Computed values

AlVC2 (space group P3m1), (11-20) surface, 8.5 Å film | rev-vdW-DF2 (remark: doubtful: it includes the strain energy of another functional's geometry) | surface energy 2.18 J/m²
IrSbTe (space group Pca2₁, orthorhombic), (100) facet, d_slab = 12.8 Å | PBE | electron affinity 4.49 eV
Pd3Pt3SiGe2 (space group Pm) | PBEsol | mean distance from Ge to its 9 nearest neighbours 2.602 Å | mean distance from Si to its 9 nearest neighbours 2.544 Å
ordered Mg₀.₇₅Zn₀.₂₅O (space group R3̄m, rhombohedral), neutral interstitial O, 32-atom supercell, referenced to the pure elements | MACE-MPA-0 (machine-learned potential) | defect formation energy 2.22 eV
AlCN₃Nb₂Ta (space group Pmm2, orthorhombic) | PBE | volume 10.5 Å³ per atom
GaAlPSb (space group R3m) | PET-OMat-S (machine-learned potential) | energy of formation -0.28 eV per atom
Cd₂Pb₂S₅Sn (space group R3m, rhombohedral), (112̄0) facet, d_slab = 6.0 Å | LDA | computed band gap 0.26 eV
orthorhombic GeS (space group Pnma, orthorhombic) | r²SCAN | mean electron mass 0.27 electron masses
Mg2ZnO3 (space group P-3m1), (10-10) surface, 10.4 Å film | CHGNet 0.3.0 (machine-learned potential) | surface energy 2.04 J/m²
delta-MoN (space group P6₃mc, hexagonal), substitutional Sb impurity at the Mo site (site 2 of 2), substituted fraction x = 1/16 | PBEsol | substitution energy 5.72 eV
MnP-type GeRh, (001) facet, d_slab = 6.5 Å | PET-MAD-S 1.6 (machine-learned potential) | surface energy 1.61 J/m²
AgSbTe2 (space group R-3m), (11-20) surface, 8.7 Å film | PBE | surface energy 0.26 J/m²
BiSb₃Se₁₆Ta₄, 2D form | PBEsol | work function 5.42 eV
ZB InP | GW (G0W0 from PBE) | computed band gap 1.02 eV [expt.: band gap = 1.35 eV (cubic (-43m))]
ordered Sn₀.₂₅Ge₀.₇₅ (space group Pmn2₁, orthorhombic), substitutional P impurity at the Ge site (site 3 of 6), 4.17% P substitution | r²SCAN | computed gap between filled and empty levels 0.000 eV
LiSbSn (space group Cmc2₁, orthorhombic), (100) facet, d_slab = 6.4 Å | PBEsol | surface energy 0.42 J/m²